First-principles data

4H-SiC (P63mc), S migration by the vacancy mechanism, path: the lowest for long-range travel within one plane, on Si's site, paired with a vacancy of Si, charge +1 by DD-r²SCAN (remark: not checked against measurements) → migration barrier 6.06 eV
diffusion of the interstitial O along the Σ5 (210)[001] symmetric tilt grain boundary in L12 Al3Sc by r2SCAN (remark: not checked against measurements) → migration barrier (along [001]) 0.73 eV, migration barrier (along [1-20]) 0.80 eV, migration barrier in the easiest direction minus the bulk's 0.14 eV, migration barrier in the easiest direction minus the bulk's, plus the segregation energy -0.59 eV
VN (P-6m2, No. 187), bismuth diffusion by exchange with a vacancy, occupying the V lattice site, associated with a missing V atom by r2SCAN (remark: not checked against measurements; a structure wasn't relaxed in its final electronic state; activation energies built on it missed their lab check) → migration barrier (within the (001) plane) 3.02 eV, upper bound on the migration barrier (in all three dimensions) 3.41 eV, top of the highest hop in which the guest moves (above the lowest guest-vacancy pair) 1.47 eV
RhAl (Pm-3m), Ga migration by the vacancy mechanism, on Rh's site, paired with a vacancy of Rh by PBEsol on r²SCAN geometries (remark: not checked against measurements; an upper bound; activation energies built on it missed their lab check) → migration barrier (in all three dimensions) 3.43 eV, top of the highest hop in which the guest moves (above the lowest guest-vacancy pair) 0.98 eV
rutile GeO2, diffusion of the Ta_Ge-V_Ge complex, path: the lowest for long-range travel along one line, charge -3 by HSE06 (remark: not checked against measurements) → migration barrier 4.21 eV, migration volume (positive if pressure raises the barrier) 8.2 Å³, slope of the migration barrier with tensile biaxial strain in the (001) plane -188 meV/%, slope of the migration barrier with tensile strain under uniaxial stress along [100] (minimum over orientations) -68 meV/%, slope of the migration barrier with tensile strain under uniaxial stress along [100] (maximum over orientations) -36 meV/%
diffusion of the O interstitial or interstitialcy along the (10-11) twin boundary in WC-type TaN by r2SCAN (remark: not checked against measurements) → migration barrier (along [1-210]) 3.61 eV, migration barrier (along [10-1-2]) 3.61 eV, migration barrier in the easiest direction minus the bulk's -0.64 eV, migration barrier in the easiest direction minus the bulk's, plus the segregation energy -3.87 eV
RuSi (Pm-3m, No. 221), potassium diffusion by exchange with a vacancy, occupying the Si lattice site, associated with a missing Si atom by RPBE on r²SCAN geometries (remark: not checked against measurements; activation energies built on it missed their lab check) → migration barrier (in all three dimensions) 1.46 eV, top of the highest hop in which the guest moves (above the lowest guest-vacancy pair) 1.19 eV
Mo3Si (Pm-3n, No. 223), vanadium diffusion by exchange with a vacancy, occupying the Mo lattice site, associated with a missing Mo atom by PBEsol on r²SCAN geometries (remark: not checked against measurements; activation energies built on it missed their lab check) → migration barrier (in all three dimensions) 2.97 eV, top of the highest hop in which the guest moves (above the lowest guest-vacancy pair) 2.97 eV
HfN (Fm-3m, No. 225), interstitial germanium (Ge_i) diffusion by optB86b-vdW on r²SCAN geometries (remark: not checked against measurements) → migration barrier (in all three dimensions) 3.25 eV, solution energy at the highest saddle (against bulk Ge) 11.81 eV
W (Pm-3n), Be migration by the vacancy mechanism, on W's site, paired with a vacancy of W by r2SCAN (remark: not checked against measurements) → migration barrier (within the (001) plane) 2.63 eV, upper bound on the migration barrier (in all three dimensions) 2.74 eV, top of the highest hop in which the guest moves (above the lowest guest-vacancy pair) 1.69 eV, solute-vacancy binding energy (positive if they attract) 0.05 eV
Pd2Si (P-62m, No. 189), tungsten diffusion by exchange with a vacancy, occupying the Pd lattice site, associated with a missing Pd atom by PBEsol on r²SCAN geometries (remark: not checked against measurements; activation energies built on it missed their lab check) → migration barrier (along [001]) 1.69 eV, upper bound on the migration barrier (in all three dimensions) 2.11 eV, top of the highest hop in which the guest moves (above the lowest guest-vacancy pair) 1.69 eV
ZrC (Fm-3m, No. 225), manganese diffusion by exchange with a vacancy, occupying the Zr lattice site, associated with a missing Zr atom by RPBE on r²SCAN geometries (remark: not checked against measurements; a lower path may be missing; activation energies built on it missed their lab check) → migration barrier (in all three dimensions) 4.55 eV, top of the highest hop in which the guest moves (above the lowest guest-vacancy pair) 4.34 eV
diffusion of the pair of substitutional Sn and a vacancy on Al sites along the (112)[1-10] symmetric tilt grain boundary in θ-CuAl2 by RPBE (remark: not checked against measurements; a lower path may exist) → migration barrier (along [1-10]) 1.29 eV, migration barrier (along [11-1]) 1.29 eV, migration barrier in the easiest direction minus the bulk's 0.56 eV, migration barrier in the easiest direction minus the bulk's, plus the segregation energy -0.50 eV
WC (P-6m2, No. 187), potassium diffusion by exchange with a vacancy, occupying the W lattice site, associated with a missing W atom by r2SCAN (remark: not checked against measurements; activation energies built on it missed their lab check) → migration barrier (within the (001) plane) 4.80 eV, upper bound on the migration barrier (in all three dimensions) 4.83 eV, top of the highest hop in which the guest moves (above the lowest guest-vacancy pair) 1.54 eV
MoC (P-6m2), Bi migration by the vacancy mechanism, on Mo's site, paired with a vacancy of Mo by r2SCAN (remark: not checked against measurements; activation energies built on it missed their lab check) → migration barrier (in all three dimensions) 3.63 eV, top of the highest hop in which the guest moves (above the lowest guest-vacancy pair) 1.42 eV
diffusion of the Mo vacancy along the coincidence interface of tetragonal MoSi2(110) with Si-terminated 3C-SiC(111), near-coincidence 4:9 cell, rotated through 0.1°, SiC layer under -2% and -2.3% in-plane strain by RPBE (remark: the same calculation in r2SCAN missed its lab check; an idealized interface) → migration barrier (along [-111]) 3.39 eV, migration barrier (in the plane, perpendicular to [-111]) 3.39 eV, migration barrier in the easiest direction minus the bulk's -1.94 eV, migration barrier in the easiest direction minus the bulk's, plus the segregation energy -3.35 eV
Ta2C (P-3m1, No. 164), iron diffusion by exchange with a vacancy, occupying the Ta lattice site, associated with a missing Ta atom by RPBE on r²SCAN geometries (remark: not checked against measurements; activation energies built on it missed their lab check) → migration barrier (within the (001) plane) 2.89 eV, upper bound on the migration barrier (in all three dimensions) 4.30 eV, top of the highest hop in which the guest moves (above the lowest guest-vacancy pair) 2.46 eV
diffusion of the pair of substitutional Mg and a vacancy on Al sites in bulk CsCl-type IrAl by PBEsol (remark: not checked against measurements) → migration barrier 2.78 eV
Nb4N3 (I4/mmm, No. 139), interstitial sodium (Na_i) diffusion by RPBE on r²SCAN geometries (remark: not checked against measurements) → migration barrier (within the (001) plane) 2.39 eV, upper bound on the migration barrier (in all three dimensions) 3.10 eV, solution energy at the highest saddle (against bulk Na) 9.90 eV
ScAl (Pm-3m, No. 221), iron diffusion by exchange with a vacancy, occupying the Sc lattice site, associated with a missing Sc atom by PBEsol on r²SCAN geometries (remark: not checked against measurements; activation energies built on it missed their lab check) → migration barrier (in all three dimensions) 1.45 eV, top of the highest hop in which the guest moves (above the lowest guest-vacancy pair) 1.45 eV
C-type Y2O3, interstitial palladium (Pd_i) diffusion, path: the lowest for long-range travel, charge +2 by PBEsol (remark: a change of spin could lower the barrier; not checked against measurements) → migration barrier 1.76 eV, migration volume (positive if pressure raises the barrier) 3.2 Å³
MoN (Pnma), V migration by the interstitial mechanism, axes b < c < a by r2SCAN (remark: not checked against measurements; the perfect host can distort, which makes this less sure) → migration barrier (along [010]) 2.79 eV, migration barrier (within the (001) plane) 3.01 eV, migration barrier (in all three dimensions) 3.19 eV, solution energy at the highest saddle (against bulk V) 7.64 eV
AuAl2 (Fm-3m, No. 225), nickel diffusion by exchange with a vacancy, occupying the Al lattice site, associated with a missing Al atom by r2SCAN (remark: not checked against measurements; an upper bound; activation energies built on it missed their lab check) → migration barrier (in all three dimensions) 1.10 eV, top of the highest hop in which the guest moves (above the lowest guest-vacancy pair) 1.03 eV
NbSi2 (P6_222, No. 180), interstitial gallium (Ga_i) diffusion by optB86b-vdW on r²SCAN geometries (remark: not checked against measurements) → migration barrier (along [001]) 0.61 eV, migration barrier (in all three dimensions) 0.64 eV, solution energy at the highest saddle (against bulk Ga) 4.08 eV